First-principles data

compound & theory & remark & ΔE$_{rxn}$ (species adsorbed separately) [eV] \\
\hline
bond scission of adsorbed CH$_3$CH$_2$CH$_2$CH$_2$ that gives CH$_3$CH$_2$CHCH$_2$* and H* on ruthenium (0001) & RPBE//rev-vdW-DF2 & not checked against measurements & -0.34 \\